Simulation summary

* pristine W(110), reaction Si(OH)(OtBu)3 → Si(OH)(OtBu)2* + OtBu* (Si(OH)(OtBu)3 = tris(tert-butoxy)(hydroxy)silane) at a full inhibitor layer of aniline (bound by aniline → C6H6N* + ½ H2; 2.7 per nm²), surface cell area 1.48 nm², p = 10 Pa: transition-state theory on r2SCAN+rVV10 (remark: not checked against measurements; from a constrained structure, not a true saddle; the final products' energy is unknown; with estimated vibrations) log10 of the net rate per site in s⁻¹, ignoring competing reactions (150 °C) -66.3, log10 of the net rate per site in s⁻¹, ignoring competing reactions (250 °C) -54.5, log10 of the net rate per site in s⁻¹, ignoring competing reactions (350 °C) -46.4
* amorphous HfO$_2$ with 6.7×10¹⁴ OH/cm², reaction [CH3S]* + HfCl4 → Cl* + [CH3S]HfCl3 at a full inhibitor layer of methanethiol (bound by MeSH + OH* → CH3S* + H2O; 3.3 per nm²), less one molecule per cell,, surface cell area 1.19 nm², p = 10 Pa: transition-state theory on ωB97M-V//r2SCAN+rVV10 (remark: not checked against measurements; in the adsorbed product the ligand only bridges to the surface; one patch of a glass that a learned potential made; with estimated vibrations) Arrhenius activation energy of desorption of the gaseous product (250 °C) 1.70 eV, log10 of the rate constant of desorption of the gaseous product in s⁻¹ (250 °C) 2.7
* clean TiN(100), reaction MoCl5 → MoCl4* + Cl* at a full inhibitor layer of methanesulfonic acid (bound by MeSO3H → CH3SO3* + ½ H2; 5.6 per nm²), less one molecule per cell,, slab cell with a surface area of 1.78 nm²: rev-vdW-DF2//r2SCAN+rVV10 (remark: not checked against measurements; from a constrained structure, not a true saddle; the adsorbed precursor is ionized, so this holds only at about one per cell) activation barrier (from the adsorbed state) 0.46 eV
* amorphous WO$_3$ with 4.1 × 10¹⁴ OH/cm² (model of W native oxide), H2O adsorbed on a full inhibitor layer of trimethoxy(propyl)silane (bound by Si(nPr)(OMe)3 + H* → SiC5H13O2* + CH4O; 2.0 per nm²), slab cell with a surface area of 1.46 nm²: r2SCAN+rVV10 (remark: this method missed its lab check on layers' densities and losses; one patch of a glass that a learned potential made) molecular adsorption energy (negative if bound) -0.37 eV
* methylated a-SiO$_2$ slab modeling SiOCH, bearing 2.8 Si-CH$_3$ groups and 1.4 OH groups per nm², reaction O-H* + Si(NCO)4 → O-Si(NCO)3* + HNCO, surface cell area 1.45 nm², p = 10 Pa: transition-state theory on optB88-vdW//r2SCAN+rVV10 (remark: r2SCAN+rVV10 missed its lab check on sticking probabilities; one patch of a glass that a learned potential made; the slab may have a lower form) log10 of the net rate per site in s⁻¹, ignoring competing reactions (150 °C) -7.1, log10 of the net rate per site in s⁻¹, ignoring competing reactions (250 °C) -6.3, log10 of the net rate per site in s⁻¹, ignoring competing reactions (350 °C) -5.7, log10 of the net rate per site in s⁻¹, ignoring competing reactions (450 °C) -5.3
* bare Ru(0001), reaction HfCp(NMe2)3 → Hf(C5H5)(NMe2)2* + NMe2* (HfCp(NMe2)3 = (cyclopentadienyl)tris(dimethylamido)hafnium) at a full inhibitor layer of benzenethiol (bound by PhSH → C6H5S* + ½ H2; 1.9 per nm²), 1.57 nm² cell: r2SCAN+rVV10 (remark: the inhibitors move aside, over an unknown barrier) Bader charge of the reacting Ru atom at the transition state 0.26 e, Bader charge of the reacting Hf atom at the transition state 2.27 e, Bader charge of the reacting N atom at the transition state -1.12 e
* β-Si$_3$N$_4$(0001) surface with OH and NH densities of 6.0 and 6.0 nm⁻², respectively, reaction N-H* + Ru(C6H6)(chd) → N-Ru(chd)(C6H6·H)* (Ru(C6H6)(chd) = (benzene)(1,3-cyclohexadiene)ruthenium), slab cell with a surface area of 1.50 nm²: r2SCAN+rVV10 (remark: other bonds change too; the path runs on past a lower product; the slab has a lower form) length of the new H-C bond in the product 1.10 Å, length of the new Ru-N bond in the product 2.33 Å
* pristine Cu(100), reaction Ru(EtCp)2 → C14H17Ru* + H* (by C-H scission; Ru(EtCp)2 = bis(ethylcyclopentadienyl)ruthenium) at a full inhibitor layer of (dimethylamino)trimethylsilane (bound by SiMe3(NMe2) → SiC5H14N* + ½ H2; 2.0 per nm²), less one molecule per cell,, surface cell area 1.01 nm², p = 10 Pa: transition-state theory on optB88-vdW//r2SCAN+rVV10 (remark: not checked against measurements; with estimated vibrations) log10 of the reverse rate constant in s⁻¹ (250 °C) 6.8, log10 of the reaction probability per collision (250 °C) -4.5
* amorphous Al$_2$O$_3$ with 7.2×10¹⁴ OH/cm², bis(acetylacetonato)dioxomolybdenum adsorbed on a full inhibitor layer of (dimethylamino)trimethylsilane (bound by SiMe3(NMe2) + H* → SiC3H9* + C2H7N; 2.7 per nm²), slab cell with a surface area of 1.11 nm²: r2SCAN+rVV10 (remark: not checked against measurements; one patch of a glass that a learned potential made; the slab has a lower form) molecular adsorption energy (negative if bound) -0.90 eV